When the point defect H$_{i}^{×}$ in Pb$_{7}$Se$_{4}$Te$_{3}$ (space group Immm, orthorhombic) (28-atom supercell, referenced to the pure elements) is calculated with mBEEF (remark: doubtful: it includes the strain energy of another functional's geometry), the E$_{f}$ is 1.36 eV.
We ran SevenNet-l3i5 (machine-learned potential) on a neutral C interstitial in HfZr3NbN5 (space group I4mm) (50-atom cell, from the pure elements) and found that its E$_{f}$ is 5.82 eV.